Computed values

According to r2SCAN, zincblende beryllium selenide (space group No. 216) has a crystal density of 4.25 g/cc, a formation energy ΔE_cp relative to the most competing phases of -939 meV/atom and a cohesive energy E_c of 4.10 eV atom⁻¹. Experiment gives it a density of 4.315 g/cm³ (sphalerite) and a cohesive energy of 725 kJ/mol (heats of formation).
According to r2SCAN, fcc iron has a total magnetic moment per atom of 2.81 μ_B/atom. In the lab, Fe (fcc, Fm-3m) shows a saturation moment per atom of 2.5 μB (film, metastable fcc, epitaxial, high-spin, lattice constant 3.65 A).
At the PBE level, BaGe (space group Cmcm) shows a crystal density of 5.20 g/cc, a formation energy ΔE_cp relative to the most competing phases of -34 meV/atom, a cohesive energy E_c of 3.42 eV atom⁻¹ and a N(E_F) of 0.31 per eV per atom.
According to HSE06, tetragonal F6 Fe1 Li1 Rb2 (space group No. 123) has a calculated minimum vertical gap between the valence and conduction bands of 3.58 eV and a crystal density of 3.81 g/cc.
At the r2SCAN level, orthorhombic Ba1 Cl2 O4 (space group No. 31) shows a formation energy of -1.24 eV atom⁻¹. In the lab, Ba1 Cl2 O4 (phase not stated) shows a formation enthalpy of -162.6 kcal/mol, or -1.007 eV/atom (298 K).
According to r2SCAN+D4, cubic O3 Sb1 Ta1 (space group No. 216) has a total magnetic moment per atom of 0.00 μ_B/atom.
According to HSE06, Na3ZnO(PO4) (space group Pna21) has a calculated minimum vertical gap between the valence and conduction bands of 4.57 eV and a crystal density of 3.09 g/cc.
At the PBE level, tetragonal B1 Li1 Mg1 Rh2 (space group No. 127) shows a cell volume per atom of 12.9 Å^3/atom.
At the r2SCAN level, cubic perovskite barium zirconate shows a formation energy of -3.60 eV atom⁻¹. Experimentally, it has a formation enthalpy of -423.2 kcal/mol (298 K).
According to r2SCAN, hexagonal Fe1 P1 Re1 (space group No. 189) has a G-modulus of 145 GPa and an elastic modulus (E) of 371 GPa.
At the r2SCAN level, θ-dinickel silicide (space group No. 194) shows a crystal density of 7.56 g/cc, a formation energy ΔE_cp relative to the most competing phases of 50 meV/atom, a cohesive energy E_c of 5.14 eV atom⁻¹ and a N(E_F) of 0.56 per eV per atom. As measured, Ni2Si (P63/mmc) has a density of 7.88 g/cm³ (θ, hexagonal, X-ray).
According to the free ion's multiplets, hexagonal Al3 Ni1 Ru2 U3 (space group No. 189) has an effective paramagnetic moment μ_eff of the isolated f-electron ion at room temperature of 3.7 μB.